First-principles data

compound  space group  functional  remark  excess enthalpy over a mechanical mixture of Immm Zr2VN3 and Immm Zr2WN3 [meV per atom]
monoclinic Zr4VWN6  C2/m, No. 12  HSE06  not the ground state; doubtful: the cell and its end members may not have kept one structure  -30.69